| Crystal | Space group | System | Theory | Result |
|---|---|---|---|---|
| ordered Zn0.5Cd0.5S0.25Se0.25Te0.5 | Pm, #6 | - | PET-OMat-S (machine-learned potential) | transverse elastic wave velocity in the polycrystal 1.887 km s⁻¹; Debye temperature from elastic constants 205.3 K |
| ordered TaBr2.5Cl1.5 | Cm, #8 | - | PBE+D3(BJ) | Voigt–Reuss–Hill shear modulus 8.49 GPa; Young's modulus (Voigt–Reuss–Hill average) 21.72 GPa; ω_max(Γ) of the simulation cell 330.8 cm^-1 |
| Pb4SiGe7 | P3m1 | - | PET-OMat-S (machine-learned potential) | E_f 0.24 eV atom⁻¹ |
| ordered CoAl0.75Ga0.25 | Im-3m, #229 | - | DFT (LDA) | average volume per atom 11.0 Å^3/atom |
| RhNiAs | P4/nmm, #129 | - | DFT (LDA) | DOS within ~0.4 eV of E_F 0.249 states/eV per atom |
| ordered Ga0.5Al0.5N | P3m1, #156 | substitutional germanium on the nitrogen site (site 6 of 6), 1 in 24 | PET-OMat-S (machine-learned potential) | energy of substitution 6.20 eV |
| chromium oxide bromide | Pmmn, #59 | free-standing 2D crystal, 1 layer | DFT (LDA) | IP 5.25 eV |
| ordered Sn0.5Ge0.5Se | Pmc21, #26 | - | DFT-r2SCAN | calculated direct gap E_g,dir 1.165 eV |